Calculated properties

At the PBEsol level, a (112̄0)-oriented surface of ordered InP₀.₅As₀.₅ (R3m, No. 160) (10.6-Å-thick slab) shows a VBM depth below vacuum of 5.02 eV.